formula; symmetry; system; functional; result
tetragonal FeNbGe2; P4/nmm, #129; Mo-on-Nb substitution (MoNb), 1/8 substitution; r2SCAN meta-GGA; "density of states within about 0.4 eV of the Fermi energy 0.386 states/eV per atom; degree of spin polarisation around EF -38.64 %; total magnetization of the cell 23.31 μB; highest spin magnetic moment among all atomic sites 2.864 μB"
cubic MgLaCuGa; F-43m, #216; -; DFT-LDA; density of states within about 0.4 eV of the Fermi energy 0.416 states/eV per atom